V-substituted 4H-SiC (P63mc, 2.78% of C atoms replaced, dopant density 1.3×10²¹ cm⁻³), periodic array of neutral dopants, site beside 4 Si (hexagonal), at the undoped r2SCAN lattice, site symmetry m; r2SCAN (remark: not checked against measurements; another form is close in energy, and other methods may prefer it); average linear lattice expansion if the cell were free to relax 0.408 %; lattice strain Δc/c₀ at zero stress 0.735 %; strain normal to the c axis if the cell were allowed to relax 0.245 %; relative change in lattice parameter per unit dopant concentration 3.04 Å^3; theoretical E_g(strained) − E_g(unstrained) for the dopant-induced lattice strain alone -0.024 eV
Zn-doped cubic BN (F-43m) with 3.12% of the B sites substituted (2.7×10²¹ cm⁻³), neutral dopants in a periodic supercell, undoped r2SCAN lattice parameters; r2SCAN (remark: not checked against measurements); average linear lattice expansion if the cell were free to relax 0.853 %; relative change in lattice parameter per unit dopant concentration 3.21 Å^3; theoretical E_g(strained) − E_g(unstrained) for the dopant-induced lattice strain alone -0.034 eV
Zn2SnO4 (P4122) doped with 3.1×10^21 cm^-3 Sb on Sn sites (25% substitution), neutral dopants in a periodic supercell, undoped r2SCAN lattice parameters; r2SCAN (remark: not checked against measurements); average linear lattice expansion if the cell were free to relax 0.420 %; lattice strain Δc/c₀ at zero stress 0.343 %; strain normal to the c axis if the cell were allowed to relax 0.459 %; relative change in lattice parameter per unit dopant concentration 1.36 Å^3; theoretical E_g(strained) − E_g(unstrained) for the dopant-induced lattice strain alone -0.050 eV
cubic ZnS (F-43m) with Cl/(Cl+S) = 3.12% (8.0×10²⁰ cm⁻³), neutral dopants in a periodic supercell, undoped r2SCAN lattice parameters; r2SCAN (remark: not checked against measurements; rough, as the carriers share unlike valleys); average linear lattice expansion if the cell were free to relax 0.410 %; relative change in lattice parameter per unit dopant concentration 5.14 Å^3; theoretical E_g(strained) − E_g(unstrained) for the dopant-induced lattice strain alone -0.057 eV
2H-MoTe2 (P63/mmc) with S on 6.25% of the Te sites (1.6×10²¹ cm⁻³), bulk layered crystal, periodic array of neutral dopants, at the undoped r2SCAN+rVV10 lattice; r2SCAN+rVV10 (remark: not checked against measurements); average linear lattice expansion if the cell were free to relax -0.526 %; lattice strain Δc/c₀ at zero stress -0.087 %; strain normal to the c axis if the cell were allowed to relax -0.745 %; relative change in lattice parameter per unit dopant concentration -3.24 Å^3; theoretical E_g(strained) − E_g(unstrained) for the dopant-induced lattice strain alone 0.015 eV
heavily tin-doped BAs (F-43m, 2.3×10²¹ dopant atoms/cm³ on 6.25% of the boron sites), neutral dopants in a periodic supercell, undoped r2SCAN lattice parameters; r2SCAN (remark: not checked against measurements); average linear lattice expansion if the cell were free to relax 1.857 %; relative change in lattice parameter per unit dopant concentration 8.14 Å^3; theoretical E_g(strained) − E_g(unstrained) for the dopant-induced lattice strain alone 0.058 eV
F-43m GaAs containing 6.9×10²⁰ cm⁻³ of Cl_As defects (3.12% of As sites), periodic array of neutral dopants, at the undoped r2SCAN lattice, site symmetry mm2; r2SCAN; average linear lattice expansion if the cell were free to relax 0.061 %; relative change in lattice parameter per unit dopant concentration 0.88 Å^3
2H-MoSe2 (P63/mmc) with Hf on 4.17% of the Mo sites (6.7×10²⁰ cm⁻³), bulk layered crystal, periodic array of neutral dopants, at the undoped r2SCAN+rVV10 lattice; r2SCAN+rVV10 (remark: not checked against measurements; rough, as the carriers share unlike valleys); average linear lattice expansion if the cell were free to relax 0.123 %; lattice strain Δc/c₀ at zero stress -0.827 %; strain normal to the c axis if the cell were allowed to relax 0.598 %; relative change in lattice parameter per unit dopant concentration 1.83 Å^3; theoretical E_g(strained) − E_g(unstrained) for the dopant-induced lattice strain alone -0.051 eV
rhombohedral (R3m) InGaZnO4 in which 6.25% of the Ga is replaced by Pb ([Pb] = 7.7×10²⁰ cm⁻³), crystal with separate Ga and Zn layers, periodically repeated neutral dopants, lattice parameters fixed at the undoped r2SCAN values; r2SCAN (remark: not checked against measurements); average linear lattice expansion if the cell were free to relax 0.399 %; lattice strain Δc/c₀ at zero stress 0.309 %; strain normal to the c axis if the cell were allowed to relax 0.444 %; relative change in lattice parameter per unit dopant concentration 5.21 Å^3; theoretical E_g(strained) − E_g(unstrained) for the dopant-induced lattice strain alone -0.044 eV
InGaZnO4 (R3m) with V on 11.1% of the Zn sites (1.4×10²¹ cm⁻³), crystal with Ga and Zn in separate layers, periodic array of neutral dopants, at the undoped r2SCAN lattice; r2SCAN (remark: not checked against measurements); average linear lattice expansion if the cell were free to relax 0.208 %; lattice strain Δc/c₀ at zero stress 0.044 %; strain normal to the c axis if the cell were allowed to relax 0.290 %; relative change in lattice parameter per unit dopant concentration 1.53 Å^3; theoretical E_g(strained) − E_g(unstrained) for the dopant-induced lattice strain alone -0.020 eV
F-43m BP containing 6.7×10²⁰ cm⁻³ of Mg_B defects (1.56% of B sites), neutral dopants in a periodic supercell, undoped r2SCAN lattice parameters; r2SCAN (remark: not checked against measurements); average linear lattice expansion if the cell were free to relax 0.416 %; relative change in lattice parameter per unit dopant concentration 6.21 Å^3; theoretical E_g(strained) − E_g(unstrained) for the dopant-induced lattice strain alone 0.017 eV
Si-doped cubic BN (F-43m) with 1.56% of the B sites substituted (1.3×10²¹ cm⁻³), neutral dopants in a periodic supercell, undoped r2SCAN lattice parameters; r2SCAN (remark: not checked against measurements); average linear lattice expansion if the cell were free to relax 0.325 %; relative change in lattice parameter per unit dopant concentration 2.45 Å^3; theoretical E_g(strained) − E_g(unstrained) for the dopant-induced lattice strain alone -0.013 eV